Crystal	Symmetry	Case	Method	Remark	²⁷Al Fermi contact coupling A$_{iso}$ [MHz]	²⁷Al dipolar hyperfine coupling b (A$_∥$ = a$_{iso}$ + 2b) [MHz]
theta-Al2O3	C2/m	Hf on Al's site next to a vacancy of Al, charge -1, spin 1/2, on the Al site with 4 O at a mean 1.77 Å and the Al site with 6 O at a mean 1.93 Å, about Cs symmetry, nucleus: Al with 6 O at 1.84 to 1.97 Å, part of the defect, 3.48 Å from the atom with the most spin	hybrid DFT (HSE06)	the isotropic part lacks core polarization	-0.32	0.46
wurtzite AlN	-	complex of a lithium substitutional on aluminum and a sulfur substitutional on nitrogen, charge 0, spin 1/2, about Cs symmetry, nucleus: Al with 4 N at 1.89 to 1.90 Å, 2.82 Å from the atom with the most spin	PBEsol on HSE06 geometries	the isotropic part lacks core polarization	6.65	0.44